| Crystal | Space group | System | Method | Remark | Result |
|---|---|---|---|---|---|
| zinc-blende GaAs | F-43m | interstitial Ru atom (Ru<sub>i</sub>), net spin 1 μB at charge +1 and 2 μB at charge 0 | DD-r2SCAN | such values missed their lab check | photoluminescence linewidth at 0 K for recombination of a conduction-band electron with the defect in charge state +1 0.11 eV |
| interstitial H near the interface of orthorhombic Hf0.5Zr0.5O2(100) on amorphous Al2O3 | - | 0.2 Å into the orthorhombic Hf0.5Zr0.5O2 from interface 2, bonded to 1 O at charge +1, bonded to 1 Al at charge -1 | DFT-HSE06 | one site in one model; its depth differs with its charge; this method missed its lab check; includes rebonding | ΔQ between the relaxed geometries of charge states +1 and -1 10.2 amu^½ Å |
| bixbyite In<sub>2</sub>O<sub>3</sub> | - | Zn–Zn defect pair (ZnIn–ZnIn), charge -1, spin 1/2, on the In site with 6 O at a mean 2.18 Å and the In site with 6 O at a mean 2.19 Å, about C1 symmetry, nucleus: O with 1 Zn at 2.07 Å and 2 In at 2.25 Å, with the most spin | DFT-HSE06 | this charge is never the stable one | ¹⁷O A-tensor eigenvalue of smallest magnitude 73.6 MHz; ¹⁷O principal hyperfine coupling constant (middle by magnitude) 74.0 MHz; ¹⁷O principal hyperfine coupling constant (largest in magnitude) -261 MHz; core-polarization contribution to the ¹⁷O isotropic hyperfine coupling constant 97.3 MHz |
| EtSH adsorbed on β-Si3N4(0001) with 6.0 Si-H and 6.0 NH per nm² | - | coverage 0.67 per nm², intact | r2SCAN+rVV10 | not checked against measurements | adsorption energy (negative if bound) -0.45 eV |
| Ru(0001) with no preadsorbed species | - | band of the C-O stretch of CO bonded to Ni and Ru (2 modes per cell) at the reacting site after the step Ni(CO)4 → Ni(CO)3* + CO*, 1.0 nm² cell | r2SCAN+rVV10 | the product may have lower forms | average length of the stretching bonds 1.167 angstrom; bond-parallel Cartesian force constant k<sub>∥</sub> between the two bonded atoms 87.3 eV/Å² |
| corundum (Al<sub>2</sub>O<sub>3</sub>) | - | Co dopant on an Al site (CoAl), charge -1, spin 3/2, about C3 symmetry, nucleus: Al with 6 O at 1.81 to 1.99 Å, 3.18 Å from the atom with the most spin, mean of 3 alike | DFT-HSE06 | the isotropic part lacks core polarization | ²⁷Al isotropic hyperfine coupling constant -0.18 MHz; ²⁷Al dipolar hyperfine coupling b (A<sub>∥</sub> = a<sub>iso</sub> + 2b) 0.59 MHz |
| amorphous SiO<sub>2</sub> slab bearing 4.1 OH per square nanometer of surface | - | band of the Si-O stretch of OH bonded to Si (mixed with the motion of the slab's own bonds; the lower in wavenumber of 2 such; 4 modes per cell) at the reacting site before the step O-H* + O-Ru(C5H5)* → (O)2Ru* + CpH (earlier: RuCp2 binds at O-H and loses Cp as CpH), 1.5 nm² cell | DFT-PBEsol | one small patch, and a learned potential made the glass | average length of the stretching bonds 1.633 angstrom |
| reaction MoO2(acac)2* → MoO2(acac)* + acac* on Mo(110) precovered with 14.3 Al per nm² | - | 1.75 nm² cell, acac: acetylacetonate | harmonic transition-state theory on r2SCAN+rVV10//rev-vdW-DF2 | the same calculation in rev-vdW-DF2 missed its lab check on clean surfaces' barriers; the barrier may be too high, as the path starts above the reactants' lowest state; a lower path, on which other bonds change too, may exist; only an estimate, as no saddle converged; may be too fast, as any rise to the separated fragments isn't counted; further bonds break past the saddle | log10 of the forward rate constant in s⁻¹ at 200 °C -5.2; log10 of the forward rate constant in s⁻¹ at 300 °C -1.8; log10 of the forward rate constant in s⁻¹ at 400 °C 0.5; log10 γ at 300 °C, γ = reaction probability per gas-surface collision 0.0 |
| rutile SnO2 | P42/mnm | F on O's site next to Ga on Sn's site, charge +1, spin 1/2, about Cs symmetry, nucleus: Sn with 6 O at 2.05 to 2.09 Å, 4.86 Å from the atom with the most spin, mean of 2 alike | DFT-HSE06 | the isotropic part lacks core polarization | isotropic ¹¹⁹Sn hyperfine coupling constant A<sub>iso</sub> 12.2 MHz; anisotropic part (A∥ − a)/2 of the ¹¹⁹Sn hyperfine interaction -0.64 MHz |
| silicon (amorphous, hydrogenated, 10 at.% H, cell formula H<sub>12</sub>Si<sub>108</sub>) | - | reaction Si-Si + H2S → Si-SH + H-Si of one molecule with one Si-Si bond, at one 2.35 Å bond picked for a low transition state, with the attacked Si bonded to 4 Si, and the leaving Si to 4 Si at angles of 99°, 104° and 119° to the bond, in the product | r2SCAN+rVV10 | a learned potential made the glass; other bonds change too | distance d between the Si at the site of attack and the leaving Si 3.08 angstrom; interatomic distance from the attacked Si center to the S of the reacting molecule 2.12 angstrom; separation between the incoming molecule's S and the transferred H 3.03 angstrom; internuclear distance r from the migrating H to the leaving-group Si 1.60 angstrom |
| hexagonal La2O3 | P-3m1 | Sr on La's site next to a vacancy of O, charge 0, spin 1/2, on the O site with 6 La at a mean 2.73 Å, about Cs symmetry, nucleus: La with 6 O at 2.30 to 2.76 Å, 3.93 Å from the atom with the most spin, mean of 2 alike | r2SCAN on HSE06 geometries | the isotropic part lacks core polarization | ¹³⁹La isotropic hyperfine coupling constant 162 MHz; ¹³⁹La dipolar hyperfine term A<sub>dip</sub> (A∥ = A<sub>iso</sub> + 2A_dip) 22.8 MHz |
| zincite (ZnO) | - | Na–S defect pair (NaZn–SO), charge +3, C1 but nearly Cs symmetry, local vibrational mode: the 3rd highest of 6 found about its light atoms, mostly of atoms other than the defect's S, in a phonon gap | RPBE at r2SCAN's lattice | its lab check passed, but had no case like this; further local modes may be missing | harmonic vibrational wavenumber 357 1/cm |